DFT results

With HSE06 (relaxed in HSE06), we obtain for (H2)_i in a-InGaO (In:Ga = 1:1) (relative to H2 in the gas phase, for E_F at the conduction band minimum) (remark: a learned potential made the glass; not checked against measurements) a SD of ΔE_f over void-adjacent sites (q = 0, no H2 dissociation) of 0.18 eV.

With scalar-relativistic PBE0, we obtain for an isolated Ni⁰–Au⁰ atom pair (lowest electronic state found, classical scattering, repulsive part of the potential, vs. center-of-mass energy) (remark: not checked against measurements) a σ_m at 100 eV of 4.44 Å², a σ_m at 300 eV of 2.85 Å², a σ_m at 1000 eV of 1.63 Å² and a σ_m at 3000 eV of 0.917 Å².

With ωB97M-V/SMD//B3LYP-D4, we obtain for the aqueous cleavage of the Si-N bond of Si(NH2)3-NH2 (a cluster model of silicon nitride) by HF (3 further explicit waters, etchant at 1 mol/L, an alternative to the lowest path found, associative path) (remark: this method missed its lab check; ωB97M-V's Si-N barriers are far below those from measured etch rates) a Gibbs free energy of activation ΔG‡ at 25 °C for the greatest climb from the reactants or any previously reached minimum of 16.5 kJ mol⁻¹.

With HISS, we obtain for P at the Al position in alpha-alumina (overall spin moment 1 μB when the defect charge is -1, 0 μB when it is -2) (remark: such values missed their lab check) an E(q = -1, R_eq of q = -2) − E(q = -1, R_eq of q = -1) of 2.14 eV, a Huang–Rhys factor for lattice relaxation after the charge-state change -2 → -1, evaluated in charge state -1 of 44, a ħω_eff, charge state q = -1, along the -1/-2 configuration coordinate of 43 meV, an E(q = -2, R_eq of q = -1) − E(q = -2, R_eq of q = -2) of 1.83 eV, a Huang–Rhys factor for lattice relaxation after the charge-state change -1 → -2, evaluated in charge state -2 of 41 and a ħω_eff, charge state q = -2, along the -1/-2 configuration coordinate of 38 meV.

Calculations on the ligand transfer F* + SiHCl(CH3)2 → Cl* + SiHF(CH3)2, which hands Cl to a top Zn atom (originally bonded to 4 F and 1 O) on fluorinated wurtzite ZnO (10-10) surface with an F coverage of 11.9 nm⁻² (1.34 nm² slab cell) with transition-state theory on HSE06-D3(BJ)//r²SCAN+rVV10 (remark: r2SCAN+rVV10 missed its lab check on barriers; a lower path may exist; the surface is metastable, as it has a lower form) yield a log10 of the rate per empty site in s⁻¹ for gas-phase reactant at 1 Torr crossing the barrier at 150 °C of 0.2, a log10 of the rate per empty site in s⁻¹ for gas-phase reactant at 1 Torr crossing the barrier at 250 °C of 0.3, a log10 of the rate per empty site in s⁻¹ for gas-phase reactant at 1 Torr crossing the barrier at 350 °C of 0.4, a log10 k (k in s⁻¹) at 150 °C, starting from the adsorbed state of 5.7, a log10 k (k in s⁻¹) at 250 °C, starting from the adsorbed state of 6.9 and a log10 k (k in s⁻¹) at 350 °C, starting from the adsorbed state of 7.8.

With rev-vdW-DF2, we obtain for the reaction SiCH3* + H* → CH4* + Si* on Si-terminated ZrSi2(021) (axes c < a < b) a length of the breaking C-Si bond in the transition state of 2.20 Å, a length of the forming C-H bond in the transition state of 1.43 Å, an absolute value of the transition-state imaginary frequency, frozen slab of 1386 cm^-1, a net QTAIM charge on the adsorbate in the transition state of -0.17 e and a ZPE(TS) − ZPE(reactant state) of -0.10 eV.

With ωB97M-V//ωB97X-D3(BJ), we obtain for cleavage of free ZrF2(NH2)⁺ into ZrF(NH2) and F with the charge retained on the F fragment (remark: not checked against measurements; a ground state's spin is unsure) a dissociation energy at 0 K of 17.43 eV.

Calculations on an O atom (bonded to C, and to Ta of the surface) of intact adsorbed acetic acid on structurally distorted (100)-oriented cubic TaN with a bare surface (0.65 nm⁻² coverage) with PBEsol ΔSCF on r²SCAN+rVV10 geometries (remark: its lab check passed, but had no case like this; the thin slab distorts; the surface is metastable, as it has a lower form; the slab is probably too thin, so it may be 0.4 eV off; at best metastable, as a reacted form is lower) yield an O 1s core-level binding energy relative to E_F (calibrated against one experimental peak) of 531.85 eV.

Calculations on single Cr atom on suspended h-BN monolayer with a tetravacancy centred on one N whose 6 edge atoms are each terminated by one H (relaxed adsorption geometry) with r²SCAN+rVV10 (remark: this method missed its lab check) yield a vertical distance from the sheet midplane of 2.59 Å.

Calculations on the gas-phase reaction WCl5(py) → WCl5 + pyridine (py: pyridine) with ωB97M(2)//PBE0-D3(BJ) (remark: this method missed its lab check; spin-orbit coupling is treated only roughly) yield a bond dissociation enthalpy, ΔH_298 of 131.1 kJ mol⁻¹.

Calculations on the reaction Ni(EtCp)2* → Ni(cyclo[C(CHCH3)CHCHCHCH])(EtCp)* + H* on Ni(111) with rev-vdW-DF2 yield a length of the breaking C-H bond in the transition state of 1.46 Å, an absolute value of the transition-state imaginary frequency, frozen slab of 835 cm^-1, a net QTAIM charge on the adsorbate in the transition state of -0.08 e and a ZPE(TS) − ZPE(reactant state) of -0.17 eV.

With PBEsol, we obtain for N_O in the W(110)/a-Al2O3/W(110) stack with 6.2 excess O per nm² (1.2 Å from the outermost electrode layer at interface 1, site with 1 Al + 3 W nearest neighbours, areal density 8.8×10¹³ cm⁻²) (remark: one site in one model) a Bader electron transfer from the defect to the electrode of -0.26 and a Q_Bader(N) of -1.67 e.

Calculations on the ligand transfer F* + Hhfac → hfac* + HF, which hands hfac to a top Ga atom (originally bonded to 3 F and 2 O) on (010) surface of fluorinated β-Ga2O3, 11.6 F atoms/nm² (1.37 nm² slab cell) with rev-vdW-DF2//r²SCAN+rVV10 (remark: r2SCAN+rVV10 missed its lab check on barriers; a lower path may exist; the surface is metastable, as it has a lower form) yield an activation energy E_a, referenced to the adsorbed state of 0.74 eV, an energy of the transition state relative to the isolated reactants of -0.37 eV, a backward barrier from the adsorbed product state of 0.62 eV and a highest overall barrier between any state and a later state, with the desorption step counted of 0.84 eV.

With RPBE//r²SCAN+rVV10, we obtain for the removal of one surface atom as Mo(g) on initially bare Mo(110), after adsorbing 1.2 Cl per nm² (0.84 nm² cell) (remark: not checked against measurements; an upper bound) an energy cost of removal at the easiest site found, with any ligands abstracted from the surface of 6.74 eV.

With r²SCAN + T-matrix and Boltzmann transport, we obtain for Sc at the C position in 4H-silicon carbide (4H structure, Sc relaxed to an interstitial-like position next to the vacant hexagonal carbon site, defect charge +1, 1×10²⁰ defects per cm³, excluding scattering by free carriers) (remark: this method missed its lab check on dopants that give free carriers) a mean phonon-defect scattering rate at 2 THz (mass perturbation only) of 0.10 ns⁻¹, a mean phonon-defect scattering rate at 3 THz (mass perturbation only) of 0.59 ns⁻¹, a mean phonon-defect scattering rate at 4 THz (mass perturbation only) of 2.3 ns⁻¹, a mean phonon-defect scattering rate at 6 THz (mass perturbation only) of 22 ns⁻¹, a mean phonon-defect scattering rate at 8 THz (mass perturbation only) of 95 ns⁻¹ and a mean phonon-defect scattering rate at 12 THz (mass perturbation only) of 36 ns⁻¹.

With HSE06-D3(BJ) on r²SCAN+rVV10 geometries, we obtain for one Kr atom on free-standing monolayer h-BN with a ten-atom hole (two fused rings) whose 8 rim atoms each carry one H (the relaxed defect's two sides differ, and one is called the upper, at the transition state for passing through) a calculated Γ-point band gap (94-atom sheet supercell) of 5.62 eV.

Calculations on the removal of one surface atom as H2O(g) on initially bare amorphous InGaZnO4, after adsorbing 7.7 HF per nm² (1.16 nm² cell) with r²SCAN+rVV10 (remark: not checked against measurements; a rebuilt layer, which a real surface needn't reach; an upper bound; one patch of a glass that a learned potential made) yield an energy cost of removal at the easiest site found, with any ligands abstracted from the surface of 1.19 eV.

With LDA, we obtain for cation-codoped polar orthorhombic ZrO2 containing Ge (3.12% of cation sites) and Ti (3.12% of cation sites) (no applied stress, one SQS realization with cell contents Zr30GeTiO64) a direction-averaged clamped-strain static permittivity of 26.5, an ε_a at fixed strain (static, long axis) of 21.9, a clamped static relative permittivity along b of 29.1 and a static dielectric constant parallel to the polarization axis c at constant strain of 28.6.

Calculations on the (111) coherent twin boundary in aluminum arsenide (AlAs) in F-43m (rotational twin, periodic images 36 Å apart) with HSE06 on r²SCAN geometries (remark: not checked against measurements; a shift away from the gap comes only from the repetition) yield a calculated BGN of -0.038 eV, a valence band maximum relative to that of the perfect crystal of 0.012 eV and a conduction band offset relative to the perfect crystal (positive upward) of 0.050 eV.

With PBEsol, we obtain for cleavage fracture on a (0001) plane decorated with Zr_Co substitutional defects in cobalt (Co) in P6_3/mmc (Γ_Zr = 4.78 nm⁻² (1 per 4 primitive 2D cells), cell charge q = 0, cleavage between atomic planes spaced by 1.98 Å, pre-cleavage state with Zr in the host) a partial charge on zirconium from Bader analysis of 1.26 e, a d_min(Zr-Co) of 2.457 Å, a Zr site moment, m(Zr) of 0.26 μ_B and a sheet-normal dilatation of 0.26 Å.

Calculations on CsCl-type IrAl with a Σ33 (714)[11-2] symmetric tilt grain boundary with r2SCAN (remark: not checked against measurements) yield a W_sep (work of separation) of 3.21 J m-2.

Calculations on an O atom (bonded to 1 Ga and 2 Zn; 3.70 Å from the defect) at an O vacancy holding two H (charge +2; as one H on metal and a hydroxyl; the missing O was bonded to 1 In, 1 Ga and 2 Zn; nearest metals In at 2.0 Å, Zn at 2.2 Å, Zn at 2.4 Å, Ga at 2.6 Å and Zn at 3.5 Å) in amorphous phase of In-Ga-Zn-O with 1:1:2 cation stoichiometry with r2SCAN (remark: such values missed their lab check; a learned potential made the glass; includes a lasting rearrangement of the glass) yield a ¹⁷O NMR quadrupolar coupling parameter C_Q of 4.06 MHz and an electric-field-gradient (EFG) asymmetry η of 0.87.

Calculations on a Zn atom (bonded to 3 O; to 4 O without the defect; 2.94 Å from the defect) at interstitial H (charge -1; as a hydroxyl; nearest metals Ga at 2.4 Å, In at 2.7 Å, In at 2.9 Å, Zn at 2.9 Å and In at 3.1 Å) in amorphous phase of In-Ga-Zn-O with 2:1:1 cation stoichiometry with r2SCAN (remark: such values missed their lab check; a learned potential made the glass; the structure isn't a minimum in HSE06; it may ionize in a larger cell; metals trap two of the electrons, and in HSE06 such forms are almost never as stable as charge +1; includes a lasting rearrangement of the glass; the sign means little, as η is near 1) yield a ⁶⁷Zn C_Q of 13.7 MHz and an electric-field-gradient (EFG) asymmetry η of 0.91.

Calculations on As at the O position in magnesium oxide (MgO) (neutral charge state with 1 unpaired electron) with HSE06 (partly with r²SCAN force constants) + T-matrix and Boltzmann transport (remark: the same calculation in r2SCAN missed its lab check; leaves out scattering by the defect's spin or reorientation) yield a defect concentration at which κ_latt(300 K) is 10% below its defect-free value of 1.1e+19 per cm³ and a defect concentration at which κ_latt(300 K) is 50% below its defect-free value of 1.8e+20 per cm³.